Computed values

We ran r2SCAN meta-GGA on a Ga atom (bonded to 4 O; to 5 O without the defect; 3.60 Å from the defect) at interstitial H (charge -1; as a hydroxyl; nearest metals Zn at 2.5 Å, Zn at 2.5 Å, Zn at 2.5 Å, Ga at 3.2 Å and Ga at 3.2 Å) in amorphous indium gallium zinc oxide with an atomic ratio of In:Ga:Zn = 1:2:1 (remark: such values missed their lab check; a learned potential made the glass; metals trap two of the electrons, and in HSE06 such forms are almost never as stable as charge +1; includes a lasting rearrangement of the glass) and found that its ⁷¹Ga C_Q is 22.8 MHz and its EFG asymmetry parameter η is 0.65.
We ran r2SCAN meta-GGA on a Ga atom (bonded to 4 O; 2.82 Å from the defect) at an O vacancy holding two H (charge +2; as one H on metal and a hydroxyl; the missing O was bonded to 3 Ga; nearest metals Ga at 1.6 Å, Ga at 2.0 Å, Ga at 2.7 Å, Ga at 3.4 Å and Ga at 3.4 Å) in amorphous Ga-Zn oxide (Ga:Zn = 2:1) (remark: such values missed their lab check; a learned potential made the glass; includes a lasting rearrangement of the glass; the sign means little, as η is near 1) and found that its ⁷¹Ga C_Q is 26.8 MHz and its EFG asymmetry parameter η is 0.91.
When a Ga atom (bonded to 5 O at 1.82 to 2.01 Å) in amorphous InGaZnO4 (defect-free, quenched sample 8) is calculated with LAK on r2SCAN geometries (remark: such values missed their lab check; a learned potential made the glass), the ⁷¹Ga C_Q is 29.2 MHz.
We ran HSE06 on r2SCAN geometries on a Ga atom (bonded to 5 O at 1.87 to 2.09 Å) in Ga$_{2}$O$_{3}$ in the amorphous phase (sample 1, generated by quenching, no defect introduced) (remark: such values missed their lab check; a learned potential made the glass) and found that its ⁷¹Ga C_Q is -15.9 MHz.
We ran HSE06 on r2SCAN geometries on a Ga atom (neighbours O at 1.86, 1.93, 1.96 and 2.06 Å; H at 1.76 and 2.15 Å; nearest metal Zn at 2.86 Å; 1.76 Å from the defect) at an O vacancy holding two H (charge 0; as two H on metals; the missing O was bonded to 2 In and 1 Ga; nearest metals In at 1.8 Å, Ga at 1.8 Å, In at 2.3 Å, Ga at 3.1 Å and Ga at 3.2 Å) in amorphous indium gallium zinc oxide with an atomic ratio of In:Ga:Zn = 1:3:2 (remark: such values missed their lab check; a learned potential made the glass) and found that its ⁷¹Ga C_Q is -8.5 MHz and its EFG asymmetry parameter η is 0.46.
When a Ga atom (bonded to 4 O at 1.80 to 1.91 Å) (the higher in coupling of 2 such) in amorphous In-Ga oxide (In:Ga = 1:1) (defect-free, quenched sample 1) is calculated with r2SCAN with semicore states (remark: such values missed their lab check; a learned potential made the glass), the ⁷¹Ga C_Q is -18.1 MHz.
We ran HSE06 on r2SCAN geometries on a Ga atom (bonded to 4 O; 3.36 Å from the defect) at interstitial H (charge -1; as H on metal; nearest metals Zn at 1.7 Å, Ga at 1.7 Å, Ga at 3.1 Å, Ga at 3.4 Å and Zn at 3.5 Å) in amorphous In-Ga-Zn oxide (In:Ga:Zn = 2:2:1) (remark: such values missed their lab check; a learned potential made the glass; usually not the lowest form at this charge) and found that its ⁷¹Ga C_Q is 13.0 MHz.
When a Ga atom (with a share of the trapped electrons; neighbours O at 1.88, 1.88 and 1.91 Å; nearest metal Ga at 2.53 Å; 1.62 Å from the defect) at an O vacancy (charge 0; the missing O was bonded to 1 In, 2 Ga and 1 Zn; nearest metals Ga at 1.6 Å, Ga at 1.7 Å, Zn at 1.8 Å, In at 2.8 Å and Ga at 3.2 Å) in amorphous indium gallium zinc oxide with an atomic ratio of In:Ga:Zn = 1:3:6 is calculated with r2SCAN meta-GGA (remark: such values missed their lab check; a learned potential made the glass), the ⁷¹Ga C_Q is -8.9 MHz and the EFG asymmetry parameter η is 0.59.
We ran LAK on r2SCAN geometries on a Ga atom (bonded to 4 O; 2.53 Å from the defect) at interstitial H (charge -1; as H on metal; nearest metals Zn at 1.7 Å, Zn at 1.7 Å, Ga at 2.5 Å, Zn at 3.0 Å and Ga at 3.2 Å) in amorphous indium gallium zinc oxide with an atomic ratio of In:Ga:Zn = 1:1:2 (remark: such values missed their lab check; a learned potential made the glass; usually not the lowest form at this charge) and found that its ⁷¹Ga C_Q is -25.4 MHz.
We ran r2SCAN meta-GGA on a Ga atom (bonded to 4 O; 3.76 Å from the defect) at an O vacancy (charge +2; the missing O was bonded to 1 In and 2 Ga; nearest metals In at 1.9 Å, Ga at 2.0 Å, Ga at 2.1 Å, In at 3.3 Å and In at 3.4 Å) in amorphous In-Ga-O with In:Ga = 1:2 (remark: such values missed their lab check; a learned potential made the glass; includes a lasting rearrangement of the glass) and found that its ⁷¹Ga C_Q is -19.9 MHz and its EFG asymmetry parameter η is 0.57.
When a Ga atom (bonded to 5 O; to 6 O without the defect; 2.13 Å from the defect) at an O vacancy (charge +2; the missing O was bonded to 1 In and 2 Ga; nearest metals Ga at 2.1 Å, In at 2.4 Å, Ga at 2.6 Å, In at 3.3 Å and In at 3.3 Å) in amorphous In-Ga oxide (In:Ga = 2:1) is calculated with r2SCAN meta-GGA (remark: such values missed their lab check; a learned potential made the glass), the ⁷¹Ga C_Q is -16.9 MHz and the EFG asymmetry parameter η is 0.21.
When a Ga atom (bonded to 4 O at 1.80 to 1.91 Å) in amorphous indium gallium zinc oxide with an atomic ratio of In:Ga:Zn = 3:1:1 (sample 1, generated by quenching, no defect introduced) is calculated with HSE06 on r2SCAN geometries (remark: such values missed their lab check; a learned potential made the glass), the ⁷¹Ga C_Q is 19.7 MHz.
We ran r2SCAN with semicore states on a Ga atom (bonded to 5 O at 1.90 to 1.98 Å) in amorphous In-Ga-O with In:Ga = 1:5 (sample 2, generated by quenching, no defect introduced) (remark: such values missed their lab check; a learned potential made the glass) and found that its ⁷¹Ga C_Q is 25.1 MHz.
We ran r2SCAN with semicore states on a Ga atom (bonded to 4 O at 1.83 to 1.85 Å) in amorphous Ga-Zn-O with Ga:Zn = 1:2 (sample 1, generated by quenching, no defect introduced) (remark: such values missed their lab check; a learned potential made the glass) and found that its ⁷¹Ga C_Q is -8.0 MHz.